| crystal | symmetry | system | functional | remark | highest Γ-point phonon frequency [cm^-1] |
|---|---|---|---|---|---|
| trigonal NiPd₄Co₅ | P3m1 | - | PET-OMat-S (machine-learned potential) | without LO-TO splitting | 286 |
| CsScH2P2O8 | P21/c | +3% uniaxial strain along [100] | PBEsol | without LO-TO splitting | 3381 |
| rhombohedral Co₈Zr₃Sc | R3m | - | MACE-MPA-0 (machine-learned potential) | without LO-TO splitting | 282 |
| AgInSn | F-43m | - | LDA | without LO-TO splitting | 148 |
| hexagonal PtEu | P6₃/mmc | - | PBEsol | without LO-TO splitting | 154 |
| Zr8CoNiGa2 | P422 | - | MACE-MPA-0 (machine-learned potential) | without LO-TO splitting | 188 |
| TiNb3Co7Cu | R3m | - | MACE-MPA-0 (machine-learned potential) | without LO-TO splitting | 339 |
| tetragonal TaZrSi | I4/mmm | - | PET-OMAD-S (machine-learned potential) | without LO-TO splitting | 342 |